First-principles data

| Crystal | Symmetry | Method | Lowest zone-center optical phonon frequency (negative if imaginary) [cm^-1] |
|---|---|---|---|
| tetragonal AsGaInP | P4̄m2 | hybrid DFT (HSE06) | 54.46 |